When MgZnGa6 (space group P4/mmm) is calculated with LDA+SOC, the density of states within about 0.4 eV of the Fermi level is 0.374 states/eV per atom. We ran PBEsol on SnYMg14 (space group Amm2, No. 38) and found that its density of states within about 0.4 eV of the Fermi level is 0.476 states/eV per atom.